1. gallium monophosphide(110) surface, 9.6 Å film: PBEsol avg. NN distance r$_{NN}$ 2.336 Å, geometric slab thickness excluding atomic radii 8.098 Å, shortest interatomic distance 2.317 Å
2. CdP$_2$SnS$_6$ (R$\bar{3}$, rhombohedral), freestanding sheet, 3 layers: rev-vdW-DF2 avg. NN distance r$_{NN}$ 2.200 Å, thickness between the outermost atoms 16.35 Å, average interlayer spacing 6.455 Å
3. molybdenum, (111) surface slab, about 8 Å thick, with W for the outermost Mo: PBEsol avg. NN distance r$_{NN}$ 2.553 Å, thickness between the outermost atoms 6.632 Å, nearest-neighbour distance from a substitution site to the rest of the slab 2.447 Å
4. PtIrSi2 (Pmn21), (100) surface, 5.3 Å film: PBEsol avg. NN distance r$_{NN}$ 2.348 Å, geometric slab thickness excluding atomic radii 3.398 Å, shortest interatomic distance 2.318 Å
5. Pb$_2$SnTiO$_6$(100) surface (I4/m, tetragonal), 11.4 Å film: PBE avg. NN distance r$_{NN}$ 2.056 Å, geometric slab thickness excluding atomic radii 10.96 Å, shortest interatomic distance 1.746 Å
6. RuIrSi$_4$(11$\bar{2}$0) surface (R$\bar{3}$m, rhombohedral), 3.8 Å film: PBEsol avg. NN distance r$_{NN}$ 2.350 Å, geometric slab thickness excluding atomic radii 2.417 Å, shortest interatomic distance 2.317 Å
7. cubic zirconium(IV) carbide(001) surface, 7.1 Å film: PBE avg. NN distance r$_{NN}$ 2.297 Å, geometric slab thickness excluding atomic radii 4.662 Å, shortest interatomic distance 2.263 Å
8. ordered W$_{0.5}$Mo$_{0.5}$O$_3$ (Pmn2$_1$, orthorhombic), freestanding sheet, 2 layers: rev-vdW-DF2 avg. NN distance r$_{NN}$ 1.788 Å, thickness between the outermost atoms 13.61 Å, average interlayer spacing 7.225 Å